First-principles data

Crystal; Space group; Case; Theory; Remark; Result
monoclinic InGa5N6; Cm, No. 8; +2% [001] uniaxial strain; DFT (PBEsol); -; "hole effective mass mh* harmonically averaged over directions 0.380 m_0; strain energy Es 4.448 meV atom⁻¹; stress along the uniaxial loading direction (positive for tension) 6.098 GPa"
orthorhombic CoNiGeSi; Pmn2_1, No. 31; -; DFT (PBE); -; enthalpy of formation -0.32 eV atom⁻¹
tetragonal BaSrCa2Ti4O12; I4/mmm, No. 139; +1% biaxial strain parallel to (001); PBE0+D3(BJ)-ATM; -; calculated band gap 3.97 eV
cubic FePtPd2; Fm-3m, No. 225; under an applied pressure of 4 GPa; WC; -; "near-Fermi-level density of states (DOS, window half-width ≈ 0.2 eV) 0.819 states/eV per atom; Fermi-surface average of vF 3.054 10⁵ m/s; near-EF spin polarization -17.89 %; largest single-site spin moment (m_max) 3.112 μ_B"
orthorhombic MoW3S8; Imm2, No. 44; -1.6% biaxial strain parallel to (001); MACE-MPA-0+D3(BJ) (machine-learned potential); -; volume 17.5 Å³/atom
goethite (HFeO2); Pnma; no spin; r2SCAN+rVV10; -; near-Fermi-level density of states (DOS, window half-width ≈ 0.4 eV) 0.634 states/eV per atom
trigonal Pb2SiGe3; P3m1, No. 156; +1% biaxial strain parallel to (0001); DFT (PBE); -; volume 29.7 Å³/atom
rock-salt RbF; Fm-3m; -; DFT (PBE); -; me* 0.48 m_0
hexagonal SbVSe4; P-6m2, No. 187; +2% biaxial strain parallel to (11-20); PBE+D3(BJ); -; volume 23.0 Å³/atom
tolbachite (CuCl2); C2/m; -; PBE+D3(BJ); doubtful; calculated band gap 0.00 eV
monoclinic AuCu3Sn4; C2, No. 5; +0.5% biaxial strain parallel to (001); r2SCAN+rVV10; -; calculated band gap 0.00 eV
monoclinic MgVAsO6; Cm, No. 8; -0.75% [001] uniaxial strain; r2SCAN meta-GGA; -; "strain energy Es 0.325 meV atom⁻¹; stress along the uniaxial loading direction (positive for tension) -0.769 GPa"